Computed values

formula	space group	functional	result	observed
Sc3Ni11Si4	P63/mmc, hexagonal	DFT (r2SCAN)	width of the hyperbolic frequency range 0.00 eV; average imaginary part of the interband relative permittivity (800–2500 nm) 55	-
Hf(SeO3)2	P21/c	hybrid DFT (HSE06)	theoretical bandgap 5.69 eV	-
C10H8N2O7P2Sn3	P-1, triclinic	r²SCAN+rVV10	Sn 5p electron count per atom (filled states) 1.2; Sn 5p-band center vs. VBM (occupied states) -3.54 eV; C 2p electron count per atom (filled states) 2.6; C 2p-band center vs. VBM (occupied states) -5.59 eV; P 3p electron count per atom (filled states) 1.2; P 3p-band center vs. VBM (occupied states) -6.52 eV	-
U3Ru4Al12	P63/mmc	DFT (r2SCAN)	average volume of uranium atoms by Bader partitioning 22.1 Å^3; average volume of ruthenium atoms by Bader partitioning 33.1 Å^3; average volume of aluminum atoms by Bader partitioning 9.9 Å^3	-
Ag4AuGa3	I4/mmm	DFT (r2SCAN)	width of the hyperbolic frequency range 0.00 eV; average imaginary part of the interband relative permittivity (800–2500 nm) 44	-
Ba4P2Se	I41/amd, tetragonal	r²SCAN+rVV10	valence-band separation E_v1 − E_v2 0.27 eV	-
DyH3	P-3c1	DFT (r2SCAN)	shear modulus μ 59.7 GPa; elastic modulus (E) 145 GPa; Poisson's ratio ν 0.22; ρ 7.26 g/cc; bulk modulus 84.5 GPa; A^U 0.55	DyH3 (hexagonal, P-3c1): density 7.1 g/cm³ (298 K)
NiMoO(PO4)2	Pnma, orthorhombic	r²SCAN+U	energy above the ground-state hull 66 meV atom⁻¹; ρ 3.53 g/cc	-